Relaxed structures from a DFT study of F on O's site next to N on O's site in ZrSiO4 (I41/amd)

They can include metastable forms and reference structures, such as a clean host or a free molecule. Learned potentials proposed many of the starting structures, and made any amorphous part.

A periodic cell (FNO118Si30Zr30, charge +1, net moment 1 μB), relaxed in HSE06:
180
Lattice="-9.9233 3.3078 -8.9489 3.3078 9.9233 8.9489 9.9233 -3.3078 -8.9489" pbc="T T T"
O -0.018 1.217 -15.985
O 1.188 3.305 -14.503
O 1.198 0.005 -13.833
Zr 3.303 0.012 -13.42
Si -0.021 3.302 -13.424
O 3.299 2.098 -13.007
F -3.309 2.104 -12.778
O -0.011 4.521 -12.356
O -0.024 2.091 -12.344
Si 3.309 3.312 -11.934
Si -3.309 3.46 -11.841
O 2.09 0.004 -11.511
O 4.522 0.008 -11.514
O 2.092 6.614 -11.516
O 2.094 3.311 -10.86
O 4.525 3.311 -10.864
O -4.537 3.364 -10.837
O -2.081 3.365 -10.838
Si 3.309 0.006 -10.44
Zr -6.64 3.317 -10.432
Zr 0.022 3.307 -10.435
Si 3.305 6.615 -10.439
O 6.612 -1.217 -10.019
O -0.007 1.211 -10.023
O 6.616 1.226 -10.04
O 0.006 5.394 -10.03
O -3.307 1.23 -9.378
O 3.302 1.221 -9.366
O -3.312 5.404 -9.36
O 3.308 5.399 -9.367
O 3.304 7.829 -9.365
Si 6.614 0.013 -8.972
Si 0 6.605 -8.953
Zr -3.309 3.313 -8.904
Zr 3.314 3.312 -8.949
Zr 3.301 9.917 -8.943
O -7.839 3.316 -8.528
O -5.407 3.313 -8.523
O -1.211 3.291 -8.527
O 1.221 3.291 -8.531
O 5.403 3.343 -8.543
O 1.214 -0.006 -7.877
O 5.402 0.043 -7.89
O 7.827 0.041 -7.89
O -1.216 6.589 -7.881
O 1.215 6.593 -7.879
O 5.401 6.631 -7.878
Zr 3.295 0.002 -7.465
Si -6.624 3.321 -7.454
Si 0.006 3.279 -7.459
Si 6.619 3.378 -7.478
Zr -3.31 6.621 -7.454
Zr 3.31 6.612 -7.457
O -3.309 2.093 -7.034
O 3.328 2.087 -7.034
O -3.308 4.52 -7.032
O 3.311 4.519 -7.041
O 3.303 8.707 -7.035
O 0.009 2.068 -6.383
O 6.618 2.164 -6.405
O -6.626 4.534 -6.38
O 0.004 4.491 -6.386
O 6.617 4.571 -6.385
O -0.003 8.65 -6.39
N 6.613 -2.074 -6.277
Zr 6.614 0.128 -6.058
Si -3.309 3.305 -5.956
Si 3.315 3.306 -5.964
Zr -6.62 6.621 -5.963
Zr 0.001 6.554 -5.984
Zr 6.615 6.649 -5.966
Si 3.298 9.924 -5.965
O 2.117 -0.003 -5.553
O -2.091 6.608 -5.553
O 4.569 -0.026 -5.526
O 8.659 -0.029 -5.527
O -4.525 6.621 -5.549
O 2.09 6.601 -5.55
O 4.523 6.621 -5.547
O -4.527 3.31 -4.889
O -2.092 3.299 -4.889
O 2.1 3.299 -4.891
O 4.533 3.314 -4.893
O 8.701 3.312 -4.893
O -2.07 9.935 -4.905
O 2.066 9.929 -4.903
Si 3.326 -0.001 -4.474
Zr 0.004 3.276 -4.472
Zr 6.616 3.366 -4.472
Si -3.306 6.617 -4.48
Si 3.306 6.613 -4.476
Zr -0.002 9.769 -4.453
O 0.001 1.199 -4.055
O 6.614 1.204 -4.089
O 0.002 5.354 -4.055
O -6.619 7.833 -4.059
O 0.001 7.762 -4.067
O 6.615 7.845 -4.053
O 6.617 5.418 -4.048
O -3.309 1.213 -3.397
O 3.317 1.216 -3.403
O -3.308 5.404 -3.407
O 3.314 5.4 -3.4
O 9.917 5.399 -3.397
O -3.294 7.837 -3.408
O 3.294 7.832 -3.405
Zr -3.308 3.309 -2.989
Zr 3.305 3.309 -2.982
Zr 9.927 3.306 -2.984
Si 0.003 6.556 -2.975
Si 6.616 6.636 -2.975
Zr -3.318 9.929 -2.978
Zr 3.314 9.92 -2.976
O -1.216 3.293 -2.562
O 1.216 3.291 -2.562
O 5.406 3.303 -2.567
O 7.825 3.301 -2.566
O -5.401 9.924 -2.564
O -1.208 9.915 -2.575
O 1.206 9.913 -2.575
O 1.21 -0.005 -1.907
O -1.213 6.595 -1.912
O 1.217 6.596 -1.909
O 5.399 6.628 -1.907
O 7.83 6.626 -1.902
Si 0 3.299 -1.49
Si 6.615 3.314 -1.484
Zr -3.307 6.627 -1.505
Zr 3.31 6.613 -1.491
Zr 9.92 6.612 -1.492
Si -0.001 9.926 -1.486
O 3.302 2.096 -1.071
O 3.311 4.524 -1.074
O 9.919 4.518 -1.071
O -3.305 8.723 -1.079
O 3.304 8.707 -1.075
O -3.304 11.15 -1.077
O -0.005 2.089 -0.41
O 0.005 4.518 -0.419
O 6.615 4.529 -0.415
O 0.001 8.711 -0.416
O 6.62 8.716 -0.414
Si 3.308 3.311 0.002
Zr 0.003 6.613 0.001
Zr 6.611 6.62 0.003
Si -3.306 9.937 -0.001
Si 3.303 9.919 0.001
O 2.092 6.615 0.42
O 4.523 6.616 0.42
O 8.701 6.599 0.432
O 11.137 6.599 0.432
O -2.089 6.653 0.406
O 2.091 3.312 1.075
O 4.521 3.309 1.077
O -2.09 9.942 1.071
O 2.091 9.918 1.077
Zr 0.01 3.304 1.484
Si 3.307 6.614 1.491
Si 9.919 6.573 1.498
Zr 0 9.918 1.497
O -0.018 5.395 1.913
O 6.615 5.403 1.914
O 0 7.827 1.909
O 6.627 7.836 1.91
O 3.306 5.4 2.566
O 3.312 7.827 2.567
O -3.317 12.033 2.571
Si -0.004 6.614 2.984
Si 6.621 6.62 2.983
Zr 3.309 9.909 2.988
O -1.215 9.928 3.402
O 1.216 9.917 3.404
O 1.211 6.612 4.057
O 5.413 6.622 4.063
Zr 3.306 6.612 4.473
Si -0.001 9.922 4.477
O 3.31 8.699 4.895
O 6.636 8.711 5.552
Si 3.301 9.911 5.97
O 2.087 9.917 7.045

A periodic cell (FNO118Si30Zr30), relaxed in HSE06:
180
Lattice="-9.9233 3.3078 -8.9489 3.3078 9.9233 8.9489 9.9233 -3.3078 -8.9489" pbc="T T T"
O 0.01 1.21 -15.986
O 1.211 3.314 -14.494
O 1.207 0 -13.833
Zr 3.307 -0.001 -13.421
Si -0.012 3.304 -13.427
O 3.301 2.094 -13.01
F -3.31 2.029 -12.781
O -0.012 4.521 -12.354
O -0.017 2.092 -12.345
Zr 0.006 -0.003 -11.926
Si 3.303 3.309 -11.938
Si -3.311 3.464 -11.87
O 2.092 0.003 -11.512
O 4.523 0.008 -11.513
O 2.087 6.618 -11.516
O 2.089 3.311 -10.863
O 4.52 3.31 -10.871
O -4.528 3.314 -10.824
O -2.093 3.315 -10.826
Si 3.309 0.004 -10.44
Zr -6.626 3.314 -10.434
Zr 0.004 3.311 -10.438
Si 3.299 6.619 -10.441
O 6.615 -1.2 -10.029
O -0.007 1.213 -10.023
O 6.616 1.234 -10.038
O 0.005 5.404 -10.024
O -3.307 1.211 -9.371
O 3.302 1.222 -9.371
O -3.309 5.402 -9.365
O 3.301 5.403 -9.37
O 3.297 7.833 -9.364
Si 6.615 0.022 -8.964
Zr 3.308 3.311 -8.956
Si 0.001 6.619 -8.952
Zr -3.311 3.303 -8.925
Zr 3.302 9.924 -8.939
O 5.398 3.357 -8.566
O -7.836 3.305 -8.527
O -5.406 3.307 -8.518
O -1.214 3.3 -8.524
O 1.216 3.3 -8.534
O 1.214 0 -7.874
O 5.393 0.029 -7.901
O 7.838 0.027 -7.902
O -1.212 6.608 -7.876
O 1.214 6.611 -7.873
O 5.398 6.626 -7.881
Zr 3.306 -0.003 -7.459
Si -6.623 3.306 -7.45
Si 0.003 3.294 -7.458
Si 6.617 3.377 -7.503
Zr -3.311 6.618 -7.461
Zr 3.313 6.614 -7.458
O -3.306 2.092 -7.036
O 3.321 2.092 -7.043
O -3.306 4.522 -7.034
O 3.299 4.523 -7.047
O 3.298 8.706 -7.034
O 6.618 2.135 -6.479
O 0.003 2.082 -6.382
O -6.624 4.524 -6.381
O 0.003 4.511 -6.388
O 6.616 4.558 -6.406
O -0.001 8.712 -6.38
O 6.615 -2.076 -6.284
Zr 6.614 0.127 -6.003
Si -3.307 3.306 -5.961
Si 3.306 3.309 -5.97
Zr -6.621 6.616 -5.967
Zr 0.003 6.584 -5.988
Si 3.303 9.922 -5.961
Zr 6.618 6.614 -5.948
O 4.52 -0.057 -5.564
O 8.707 -0.059 -5.564
O -4.522 6.619 -5.554
O -2.087 6.617 -5.552
O 2.092 0.006 -5.543
O 2.088 6.612 -5.547
O 4.519 6.62 -5.55
O -4.523 3.308 -4.891
O -2.09 3.304 -4.891
O 2.088 3.301 -4.899
O 4.515 3.325 -4.898
O 8.717 3.325 -4.897
O -2.086 9.923 -4.888
O 2.084 9.919 -4.887
Si 3.316 -0.003 -4.478
Zr 0.005 3.288 -4.472
Zr 6.616 3.252 -4.491
Si -3.306 6.618 -4.484
Si 3.306 6.614 -4.475
Zr -0.001 9.797 -4.472
N 6.613 1.201 -4.164
O -0.008 1.206 -4.05
O 0.006 5.376 -4.065
O 6.621 5.411 -4.054
O -6.617 7.833 -4.061
O 0.005 7.789 -4.069
O 6.621 7.84 -4.042
O -3.307 1.217 -3.395
O 3.316 1.213 -3.404
O -3.307 5.403 -3.413
O 3.305 5.401 -3.4
O 9.927 5.405 -3.391
O -3.304 7.835 -3.41
O 3.305 7.83 -3.401
Zr -3.306 3.311 -2.986
Zr 3.319 3.307 -2.989
Zr 9.912 3.312 -2.989
Si 0.007 6.575 -2.982
Si 6.622 6.613 -2.978
Zr -3.317 9.929 -2.978
O -1.212 3.304 -2.563
O 1.219 3.297 -2.568
O -5.406 9.928 -2.562
O -1.209 9.9 -2.576
O 1.208 9.899 -2.575
O 5.393 3.319 -2.55
O 7.84 3.319 -2.549
O 1.211 -0.004 -1.907
O -1.212 6.603 -1.925
O 1.221 6.606 -1.914
O 5.405 6.619 -1.903
O 7.834 6.62 -1.893
Si 0.006 3.304 -1.492
Si 6.616 3.317 -1.49
Zr -3.309 6.629 -1.513
Zr 3.317 6.611 -1.491
Zr 9.921 6.627 -1.474
Si 0 9.916 -1.49
O 3.302 2.091 -1.071
O 3.305 4.524 -1.072
O 9.926 4.537 -1.06
O -3.308 8.725 -1.084
O 3.309 8.707 -1.073
O -3.303 11.147 -1.075
O 0.005 2.091 -0.415
O 0.01 4.523 -0.424
O 6.621 4.527 -0.407
O 0.004 8.702 -0.419
O 6.614 8.714 -0.416
Si 3.306 3.308 -0.001
Zr 0.004 6.612 -0.004
Zr 6.619 6.62 0.007
Si -3.306 9.933 0.001
Si 3.306 9.922 0.002
O 2.096 6.616 0.417
O 4.526 6.614 0.419
O -2.088 6.665 0.382
O 8.711 6.661 0.453
O 11.134 6.661 0.452
O 2.092 3.309 1.076
O 4.521 3.307 1.072
O -2.089 9.932 1.071
O 2.091 9.92 1.076
Zr -0.001 3.301 1.49
Si 3.31 6.615 1.491
Si 9.922 6.668 1.535
Zr -0.002 9.918 1.495
O -0.012 5.399 1.906
O 6.621 5.4 1.917
O 0.008 7.829 1.903
O 6.603 7.828 1.91
O 3.311 5.4 2.564
O 3.311 7.829 2.566
O -3.316 12.018 2.575
Si 0.003 6.616 2.98
Si 6.617 6.617 2.987
Zr 3.308 9.916 2.987
O -1.209 9.928 3.402
O 1.217 9.921 3.405
O 1.22 6.612 4.051
O 5.404 6.619 4.063
Zr 3.304 6.614 4.475
Si 0.002 9.924 4.481
O 3.303 8.704 4.898
O 6.628 8.709 5.552
Si 3.3 9.917 5.974
O 2.088 9.922 7.053

A periodic cell (FNO118Si30Zr30, charge +1, net moment 1 μB), relaxed in DD-r2SCAN (25.7% exact exchange):
180
Lattice="-9.8774 3.2925 -8.9279 3.2925 9.8774 8.9279 9.8774 -3.2925 -8.9279" pbc="T T T"
O -0.019 1.212 -15.943
O 1.184 3.29 -14.465
O 1.194 0.005 -13.806
Zr 3.288 0.012 -13.39
Si -0.02 3.286 -13.392
O 3.284 2.087 -12.971
F -3.293 2.091 -12.755
O -0.022 2.08 -12.32
O -0.011 4.501 -12.333
Si 3.294 3.296 -11.906
Si -3.294 3.439 -11.818
O 2.08 0.004 -11.479
O 4.502 0.008 -11.482
O 2.081 6.583 -11.484
O -4.517 3.342 -10.821
O -2.071 3.344 -10.821
O 2.084 3.296 -10.839
O 4.505 3.296 -10.843
Si 3.293 0.006 -10.416
Zr -6.61 3.301 -10.408
Zr 0.022 3.291 -10.411
Si 3.289 6.584 -10.415
O 6.581 -1.212 -9.989
O -0.007 1.206 -9.994
O 6.585 1.221 -10.011
O 0.005 5.367 -10.001
O -3.292 1.225 -9.36
O 3.293 5.373 -9.351
O 3.287 1.216 -9.349
O -3.297 5.376 -9.346
O 3.288 7.794 -9.348
Si 6.583 0.013 -8.95
Zr -3.294 3.297 -8.884
Zr 3.298 3.296 -8.928
Si -0.001 6.573 -8.932
Zr 3.285 9.871 -8.923
O -7.804 3.301 -8.503
O -5.381 3.298 -8.499
O -1.207 3.276 -8.503
O 1.216 3.276 -8.507
O 5.377 3.328 -8.518
O 1.209 -0.007 -7.864
O 5.375 0.045 -7.876
O 7.792 0.042 -7.876
O -1.213 6.558 -7.868
O 1.21 6.562 -7.866
O 5.375 6.6 -7.865
Si 6.588 3.364 -7.46
Zr 3.28 0.001 -7.448
Si -6.593 3.306 -7.437
Si 0.005 3.263 -7.442
Zr -3.295 6.59 -7.437
Zr 3.294 6.582 -7.44
O -3.294 2.082 -7.013
O 3.313 2.075 -7.012
O -3.293 4.5 -7.011
O 3.294 4.499 -7.019
O 3.288 8.665 -7.013
O 0.007 2.058 -6.374
O 6.587 2.155 -6.393
O -6.595 4.514 -6.371
O 0.003 4.471 -6.376
O 6.586 4.551 -6.375
O -0.003 8.609 -6.379
N 6.582 -2.063 -6.272
Zr 6.583 0.129 -6.041
Si 3.299 3.291 -5.951
Zr 0.001 6.525 -5.968
Zr 6.584 6.619 -5.952
Si 3.283 9.878 -5.951
Si -3.294 3.29 -5.942
Zr -6.59 6.59 -5.949
O 2.105 -0.003 -5.536
O 4.548 -0.028 -5.507
O 8.618 -0.032 -5.507
O -4.505 6.59 -5.531
O -2.08 6.577 -5.535
O 2.079 6.571 -5.532
O 4.503 6.59 -5.529
O -4.507 3.295 -4.883
O -2.081 3.284 -4.883
O 2.088 3.284 -4.885
O 4.513 3.298 -4.886
O 8.659 3.296 -4.887
O -2.061 9.889 -4.898
O 2.056 9.884 -4.896
Si 3.309 -0.002 -4.464
Zr 0.003 3.261 -4.462
Zr 6.585 3.349 -4.462
Si -3.291 6.586 -4.469
Si 3.29 6.582 -4.466
Zr -0.002 9.729 -4.443
O 6.583 1.197 -4.076
O 0 7.73 -4.051
O 0.001 1.194 -4.041
O 0.002 5.33 -4.041
O 6.586 5.392 -4.033
O -6.589 7.797 -4.045
O 6.584 7.811 -4.038
O -3.293 1.208 -3.394
O 3.301 1.211 -3.401
O -3.293 5.377 -3.404
O 3.298 5.374 -3.397
O 9.871 5.373 -3.395
O -3.279 7.801 -3.405
O 3.278 7.797 -3.403
Zr -3.293 3.294 -2.981
Zr 3.289 3.294 -2.975
Zr 9.88 3.29 -2.977
Si 0.002 6.528 -2.969
Si 6.585 6.605 -2.969
Zr -3.303 9.882 -2.971
Zr 3.299 9.873 -2.97
O -1.212 3.278 -2.551
O 1.211 3.275 -2.551
O 5.379 3.286 -2.556
O 7.79 3.284 -2.556
O -5.376 9.878 -2.553
O -1.204 9.874 -2.564
O 1.201 9.871 -2.564
O 1.205 -0.005 -1.907
O -1.209 6.565 -1.912
O 1.212 6.565 -1.91
O 5.373 6.598 -1.908
O 7.794 6.595 -1.903
Si -0.001 3.284 -1.487
Si 6.584 3.298 -1.481
Zr -3.292 6.596 -1.501
Zr 3.294 6.583 -1.488
Zr 9.874 6.581 -1.489
Si -0.001 9.881 -1.483
O 3.288 2.084 -1.064
O 3.296 4.503 -1.067
O 9.873 4.497 -1.064
O -3.289 8.681 -1.072
O 3.288 8.665 -1.068
O -3.289 11.099 -1.07
O -0.006 2.078 -0.414
O 0.005 4.498 -0.423
O 6.584 4.508 -0.42
O 0 8.67 -0.422
O 6.59 8.674 -0.418
Si 3.293 3.295 0.001
Zr 0.002 6.582 0
Zr 6.58 6.589 0.002
Si -3.291 9.89 -0.001
Si 3.287 9.873 0.001
O -2.079 6.622 0.41
O 2.08 6.583 0.423
O 4.503 6.586 0.423
O 8.66 6.566 0.435
O 11.087 6.566 0.435
O 2.08 3.297 1.066
O 4.501 3.293 1.069
O -2.079 9.896 1.063
O 2.079 9.872 1.069
Zr 0.009 3.289 1.48
Si 9.873 6.538 1.492
Si 3.292 6.583 1.488
Zr -0.001 9.872 1.493
O -0.019 5.368 1.913
O 6.584 5.377 1.914
O -0.001 7.792 1.909
O 6.597 7.8 1.91
O 3.29 5.374 2.555
O 3.296 7.791 2.556
O -3.302 11.977 2.559
Si -0.005 6.583 2.976
Si 6.589 6.589 2.976
Zr 3.294 9.863 2.981
O -1.211 9.882 3.399
O 1.211 9.871 3.401
O 1.206 6.582 4.041
O 5.385 6.591 4.048
Zr 3.29 6.581 4.462
Si -0.001 9.877 4.466
O 3.294 8.657 4.888
O 6.603 8.669 5.534
Si 3.286 9.865 5.956
O 2.076 9.871 7.023

A periodic cell (FNO118Si30Zr30), relaxed in DD-r2SCAN (25.7% exact exchange):
180
Lattice="-9.8774 3.2925 -8.9279 3.2925 9.8774 8.9279 9.8774 -3.2925 -8.9279" pbc="T T T"
Zr -0.006 0.001 -17.846
O 0.011 1.206 -15.943
O 1.206 3.3 -14.454
O 1.203 0 -13.806
Zr 3.291 0 -13.389
Si -0.012 3.288 -13.395
O 3.286 2.084 -12.973
F -3.295 2.019 -12.755
O -0.015 2.081 -12.321
O -0.013 4.501 -12.331
Zr 0.006 -0.002 -11.898
Si 3.288 3.294 -11.91
Si -3.296 3.443 -11.844
O 2.081 0.004 -11.479
O 4.503 0.008 -11.481
O 2.075 6.587 -11.484
O 4.5 3.295 -10.85
O -4.508 3.292 -10.805
O -2.083 3.293 -10.806
O 2.078 3.296 -10.842
Si 3.294 0.005 -10.415
Zr -6.595 3.299 -10.41
Zr 0.003 3.296 -10.413
Si 3.283 6.589 -10.416
O 6.584 -1.195 -10
O -0.007 1.209 -9.993
O 6.586 1.23 -10.008
O 0.003 5.378 -9.995
O -3.292 1.207 -9.352
O 3.286 1.218 -9.354
O -3.294 5.376 -9.35
O 3.285 5.378 -9.353
O 3.281 7.799 -9.347
Si 6.585 0.022 -8.942
Zr -3.296 3.288 -8.904
Zr 3.293 3.296 -8.935
Si 0.001 6.589 -8.93
O -7.801 3.289 -8.502
O -5.38 3.292 -8.493
O -1.21 3.286 -8.499
O 1.211 3.285 -8.508
O 5.372 3.343 -8.54
O 1.209 0 -7.861
O 5.367 0.027 -7.886
O 7.802 0.026 -7.887
O -1.209 6.578 -7.862
O 1.209 6.581 -7.86
O 5.371 6.596 -7.867
Si 6.586 3.361 -7.484
Zr 3.291 -0.003 -7.441
Si -6.593 3.292 -7.433
Si 0.003 3.279 -7.44
Zr -3.296 6.587 -7.443
Zr 3.297 6.584 -7.44
O -3.291 2.082 -7.014
O 3.306 2.082 -7.02
O -3.291 4.503 -7.013
O 3.283 4.504 -7.025
O 3.282 8.665 -7.011
O 6.587 2.124 -6.467
O 0.002 2.072 -6.372
O -6.593 4.505 -6.371
O 0.003 4.492 -6.378
O 6.585 4.538 -6.396
O -0.001 8.672 -6.369
O 6.584 -2.064 -6.274
Zr 6.584 0.123 -5.985
Si 3.29 3.295 -5.956
Zr -6.59 6.586 -5.953
Zr 0.002 6.555 -5.973
Si -3.292 3.292 -5.947
Zr 6.587 6.584 -5.933
Si 3.288 9.877 -5.947
O 4.499 -0.061 -5.545
O 8.666 -0.062 -5.545
O 2.081 0.007 -5.524
O -4.503 6.589 -5.535
O -2.076 6.587 -5.533
O 2.077 6.583 -5.528
O 4.498 6.59 -5.531
O -4.504 3.294 -4.884
O -2.08 3.29 -4.885
O 2.077 3.286 -4.892
O 4.495 3.313 -4.891
O 8.676 3.312 -4.89
O -2.076 9.879 -4.881
O 2.073 9.876 -4.881
Si 3.3 -0.003 -4.467
Zr 6.585 3.239 -4.48
Zr 0.004 3.274 -4.461
Si -3.291 6.588 -4.473
Si 3.291 6.584 -4.464
Zr -0.001 9.757 -4.462
N 6.583 1.195 -4.147
O 0.004 7.756 -4.053
O -0.009 1.203 -4.035
O 0.006 5.351 -4.05
O 6.59 5.385 -4.039
O -6.586 7.798 -4.045
O 6.59 7.805 -4.027
O -3.292 1.214 -3.392
O 3.301 1.209 -3.402
O -3.292 5.378 -3.41
O 3.289 5.376 -3.396
O 9.882 5.38 -3.388
O -3.288 7.801 -3.407
O 3.289 7.796 -3.398
Zr -3.291 3.297 -2.978
Zr 3.304 3.292 -2.982
Zr 9.866 3.297 -2.982
Si 0.007 6.546 -2.975
Si 6.591 6.583 -2.971
Zr -3.302 9.884 -2.971
O -1.208 3.29 -2.552
O 1.215 3.283 -2.556
O -5.38 9.883 -2.551
O -1.204 9.859 -2.565
O 1.203 9.859 -2.564
O 5.367 3.306 -2.538
O 7.804 3.306 -2.537
O 1.206 -0.003 -1.907
O -1.208 6.574 -1.925
O 1.215 6.576 -1.915
O 5.378 6.588 -1.903
O 7.798 6.589 -1.894
Si 0.006 3.289 -1.488
Si 6.585 3.303 -1.486
Zr -3.294 6.599 -1.509
Zr 3.301 6.581 -1.487
Zr 9.875 6.597 -1.47
Si 0 9.872 -1.486
O 3.287 2.081 -1.063
O 3.288 4.504 -1.064
O 9.88 4.517 -1.051
O -3.292 8.684 -1.076
O 3.292 8.666 -1.065
O -3.288 11.097 -1.067
O 0.005 2.081 -0.419
O 0.01 4.504 -0.428
O 6.59 4.507 -0.41
O 0.003 8.662 -0.425
O 6.583 8.672 -0.42
Si 3.29 3.293 0
Zr 0.004 6.582 -0.004
Zr 6.588 6.59 0.008
Si -3.291 9.888 0.002
Si 3.29 9.876 0.003
O -2.078 6.635 0.387
O 2.084 6.586 0.422
O 4.505 6.584 0.423
O 8.669 6.631 0.457
O 11.083 6.631 0.457
O 2.081 3.294 1.069
O 4.501 3.292 1.065
O -2.079 9.887 1.064
O 2.08 9.875 1.068
Zr -0.001 3.286 1.488
Si 3.294 6.585 1.488
Si 9.876 6.638 1.531
Zr -0.002 9.873 1.492
O -0.014 5.373 1.908
O 6.591 5.374 1.919
O 0.009 7.794 1.904
O 6.57 7.793 1.911
O 3.295 5.374 2.553
O 3.296 7.794 2.555
O -3.3 11.962 2.564
Si 0.003 6.586 2.973
Si 6.586 6.587 2.98
Zr 3.292 9.871 2.98
O -1.205 9.883 3.4
O 1.212 9.875 3.403
O 1.215 6.582 4.036
O 5.378 6.588 4.049
Zr 3.288 6.584 4.465
Si 0.002 9.879 4.471
O 3.287 8.663 4.892
O 6.595 8.668 5.534
Si 3.285 9.871 5.96
O 2.077 9.877 7.032

A periodic cell (FNO118Si30Zr30, charge +1, net moment 1 μB), relaxed in r2SCAN:
180
Lattice="-9.9343 3.3114 -8.9818 3.3114 9.9343 8.9818 9.9343 -3.3114 -8.9818" pbc="T T T"
O -0.015 1.22 -16.041
O 1.192 3.309 -14.553
O 1.202 0.005 -13.889
Zr 3.307 0.011 -13.47
Si -0.019 3.305 -13.473
O 3.303 2.098 -13.05
F -3.313 2.104 -12.834
O -0.02 2.091 -12.394
O -0.011 4.528 -12.406
Si 3.313 3.315 -11.978
Si -3.313 3.461 -11.888
O 4.529 0.007 -11.552
O 2.092 6.621 -11.554
O 2.091 0.004 -11.549
O 2.095 3.315 -10.904
O 4.532 3.315 -10.909
O -4.544 3.362 -10.884
O -2.082 3.363 -10.885
Si 3.312 0.006 -10.479
Zr -6.648 3.32 -10.471
Zr 0.023 3.31 -10.474
Si 3.308 6.622 -10.478
O 6.619 -1.22 -10.05
O -0.007 1.215 -10.055
O 6.623 1.228 -10.07
O 0.006 5.398 -10.062
O -3.311 1.233 -9.416
O 3.306 1.223 -9.405
O -3.316 5.406 -9.401
O 3.311 5.403 -9.407
O 3.307 7.84 -9.404
Si 6.621 0.012 -9.003
Zr 3.318 3.315 -8.982
Si 0 6.612 -8.986
Zr 3.304 9.928 -8.977
Zr -3.313 3.316 -8.938
O -7.849 3.319 -8.555
O -5.411 3.316 -8.55
O -1.215 3.295 -8.554
O 1.224 3.295 -8.558
O 5.407 3.346 -8.57
O 1.217 -0.006 -7.911
O 5.405 0.041 -7.923
O 7.838 0.038 -7.923
O -1.22 6.597 -7.914
O 1.218 6.6 -7.913
O 5.405 6.637 -7.912
Zr 3.299 0.001 -7.492
Si -6.631 3.324 -7.482
Si 0.005 3.283 -7.487
Si 6.626 3.379 -7.505
Zr -3.314 6.628 -7.482
Zr 3.313 6.619 -7.485
O -3.313 2.093 -7.055
O 3.332 2.086 -7.055
O -3.312 4.527 -7.054
O 3.314 4.525 -7.062
O 3.307 8.715 -7.056
O 0.008 2.069 -6.411
O 6.625 2.161 -6.433
O -6.634 4.54 -6.409
O 0.004 4.498 -6.414
O 6.624 4.575 -6.413
O -0.003 8.658 -6.418
N 6.62 -2.076 -6.306
Zr 6.621 0.12 -6.074
Si -3.313 3.309 -5.978
Si 3.318 3.309 -5.987
Zr -6.627 6.628 -5.985
Zr 0.001 6.563 -6.005
Zr 6.622 6.655 -5.988
Si 3.303 9.935 -5.988
O 2.115 -0.002 -5.569
O -4.532 6.628 -5.565
O -2.091 6.615 -5.569
O 2.09 6.608 -5.566
O 4.53 6.628 -5.563
O 4.574 -0.029 -5.54
O 8.668 -0.033 -5.541
O -4.534 3.314 -4.912
O -2.092 3.303 -4.912
O 2.099 3.303 -4.914
O 4.539 3.317 -4.916
O 8.708 3.315 -4.916
O -2.072 9.948 -4.929
O 2.067 9.943 -4.927
Si 3.327 -0.002 -4.49
Zr 0.003 3.281 -4.489
Zr 6.623 3.366 -4.489
Si -3.31 6.624 -4.496
Si 3.309 6.621 -4.493
Zr -0.002 9.788 -4.472
O 0 1.202 -4.065
O 6.621 1.206 -4.1
O 0.002 5.361 -4.066
O 6.624 5.421 -4.059
O -6.627 7.843 -4.07
O 0.001 7.776 -4.079
O 6.622 7.855 -4.063
O -3.313 1.216 -3.414
O 3.32 1.219 -3.421
O -3.312 5.408 -3.424
O 3.317 5.404 -3.417
O 9.928 5.403 -3.415
O -3.298 7.848 -3.426
O 3.296 7.844 -3.423
Zr -3.311 3.313 -2.999
Zr 3.308 3.313 -2.993
Zr 9.937 3.309 -2.995
Si 0.002 6.567 -2.988
Si 6.623 6.642 -2.987
Zr -3.322 9.939 -2.989
Zr 3.318 9.931 -2.987
O -1.22 3.297 -2.567
O 1.219 3.295 -2.567
O 5.409 3.305 -2.572
O 7.836 3.304 -2.571
O -5.406 9.935 -2.569
O -1.212 9.932 -2.581
O 1.209 9.929 -2.581
O 1.212 -0.005 -1.918
O -1.217 6.604 -1.924
O 1.22 6.604 -1.922
O 5.403 6.635 -1.919
O 7.84 6.632 -1.914
Si -0.001 3.303 -1.496
Si 6.622 3.317 -1.49
Zr -3.311 6.633 -1.51
Zr 3.312 6.621 -1.497
Zr 9.93 6.619 -1.497
Si -0.001 9.938 -1.493
O 3.306 2.095 -1.071
O 3.315 4.531 -1.074
O 9.93 4.525 -1.07
O -3.308 8.73 -1.079
O 3.307 8.714 -1.075
O -3.308 11.164 -1.076
O -0.006 2.089 -0.417
O 0.005 4.525 -0.425
O 6.622 4.535 -0.421
O 0 8.719 -0.425
O 6.627 8.723 -0.421
Si 3.312 3.314 0.001
Zr 0.002 6.621 0
Zr 6.618 6.627 0.002
Si -3.31 9.947 -0.001
Si 3.306 9.93 0.001
O 2.091 6.622 0.425
O 4.529 6.623 0.425
O 8.708 6.606 0.438
O 11.151 6.606 0.438
O -2.09 6.659 0.412
O 2.091 3.316 1.073
O 4.528 3.312 1.076
O 2.09 9.929 1.076
O -2.09 9.952 1.07
Zr 0.009 3.308 1.49
Si 3.31 6.621 1.496
Si 9.93 6.581 1.504
Zr -0.001 9.929 1.502
O -0.019 5.398 1.924
O 6.622 5.407 1.925
O -0.001 7.838 1.92
O 6.631 7.846 1.921
O 3.309 5.404 2.571
O 3.315 7.837 2.572
O -3.321 12.044 2.575
Si -0.005 6.621 2.994
Si 6.626 6.628 2.993
Zr 3.312 9.92 2.999
O -1.219 9.938 3.419
O 1.219 9.928 3.421
O 1.214 6.62 4.066
O 5.415 6.628 4.073
Zr 3.309 6.619 4.489
Si -0.001 9.933 4.493
O 3.313 8.707 4.917
O 6.64 8.718 5.569
Si 3.304 9.922 5.992
O 2.087 9.928 7.066
